Simulation summary

When magnesium telluride (space group R-3m, #166) is calculated with r2SCAN+rVV10, the shear elastic modulus is 27 GPa and the Young's modulus (Y) is 68 GPa.
We ran r2SCAN meta-GGA on TlPbZrTaO6 (space group R3m, #160) and found that its total magnetic moment per atom is 0.00 μB per atom.
When AgCuHgZnBr6 (space group C2, #5) is calculated with r2SCAN+rVV10, the theoretical bandgap energy is 0.88 eV.
When SrLaZrTaO4N2 (space group P2_1, #4) is calculated with DD-RSH-CAM with spin-orbit coupling, the theoretical bandgap energy is 3.45 eV.
When ordered Bi2Se2.5S0.5 (space group C2/m, #12) is calculated with the Bethe-Salpeter equation for an X-ray absorption spectrum (on r2SCAN's bands), the S K-edge XANES first-peak cross section (BSE) is 0.29 Mb.
When Na3Nb3MoTe8 (space group P63/mmc) is calculated with HSE06 hybrid DFT, the theoretical lowest direct bandgap is 1.05 eV and the theoretical fundamental gap including spin–orbit effects is 0.93 eV.
When MgZr4N6 (space group C2/m, #12) (temperature: 300) is calculated with r2SCAN meta-GGA, the phonon thermal conductivity along the c axis at 300 K from r2SCAN Boltzmann transport calculations is 5.82 W/(m·K).
We ran r2SCAN meta-GGA on Be2Si (space group Fm-3m, #225) and found that its volumetric mass density is 2.07 g/cc, its energy above the lowest-energy combination of other phases is 252 meV/atom, its cohesion energy is 3.84 eV per atom and its D(E_F) is 0.12 per eV per atom.
When Ta6C3N (space group R-3, #148) is calculated with r2SCAN meta-GGA, the total magnetic moment per atom is 0.00 μB per atom.
When Mg13HgSi7 (space group R3) (temperature: 300) is calculated with Boltzmann equation in PET-MAD, on a structure that the potential relaxed and DFT didn't, the relative contribution of four-phonon processes to the scattering of heat-carrying modes at 300 K, from the Boltzmann transport equation with a machine-learned potential is 6.7 %, the thermal-conductivity-weighted median phonon mean free path at 300 K from the BTE with a machine-learning interatomic potential is 4.5 nm, the κ_lat (a axis, 300 K, MLIP-BTE) is 1.78 W/(m·K), the κ_L along b at 300 K (BTE, MLIP) is 1.78 W/(m·K) and the lattice thermal conductivity along [001] at 300 K obtained by solving the BTE with MLIP force constants is 2.31 W/(m·K).
When IrGeP (space group Pmn21) is calculated with G0W0 with spin-orbit coupling, the theoretical bandgap energy is 0.38 eV.
We ran Boltzmann transport with scattering in proportion to the density of states (r2SCAN's bands fitted to HSE06's, with spin-orbit coupling) on Y2TeSe2 (space group Immm, #71) (temperature: 300, bands: hse06, doping: 19) and found that its thermoelectric power for 10¹⁹ electrons/cm³ at 300 K in the DOS scattering model is -151 μV K⁻¹ and its p-type Seebeck coefficient S (10¹⁹ cm⁻³, 300 K, DOS-proportional scattering) is 126 μV K⁻¹.